First-principles data

ωB97X run on trigonal CdZn2O3 (cadmium zinc oxide) (#156) finished: computed Eg (direct) = 6.298 eV
rSCAN run on BiLuO3 (R3c) finished: computed Eg (direct) = 3.688 eV
GW (G0W0 from r2SCAN) run on ScGa2AlN4 (Cmmm), +2% biaxial strain in the (010) plane finished: computed Eg (direct) = 1.495 eV
DD-r2SCANH+SOC run on monoclinic Li2Tl2STe3 (#5) finished: computed Eg (direct) = 1.379 eV
SCAN run on wurtzite MgSe (P63mc) finished: computed Eg (direct) = 3.362 eV [observed: MgSe (zinc blende, F-43m): band gap 4.05 eV (300 K)]
PBEsol+D3(BJ) run on tetragonal SiSe2 (#122), biaxial ε∥ = +3.6%, (001) plane finished: computed Eg (direct) = 2.581 eV
HSE run on rhombohedral CaPdBi2O6 (calcium palladium bismuth oxide) (#146) finished: computed Eg (direct) = 2.523 eV
HSE run on CuAu-ordered CuInSe2, biaxial ε∥ = +3%, (001) plane finished: computed Eg (direct) = 0.471 eV [observed: unstrained CuInSe2 (chalcopyrite, I-42d): band gap 1.05 eV]
PBE0 run on orthorhombic BeHgMgSe3 (beryllium mercury magnesium selenide) (#44) finished: computed Eg (direct) = 2.531 eV
DD-RSH-CAM run on orthorhombic ScInN2 (scandium indium nitride) (#59), under an applied pressure of 4 GPa finished: computed Eg (direct) = 3.233 eV
GGA-PBEsol run on monoclinic AgVF6 (silver vanadium fluoride) (#12), +2% [010] uniaxial strain, lateral dimensions fixed finished: computed Eg (direct) = 1.088 eV
SCAN run on orthorhombic SiTe2 (#72), biaxially strained by +1.5% in the (001) plane, cell otherwise fixed finished: computed Eg (direct) = 0.593 eV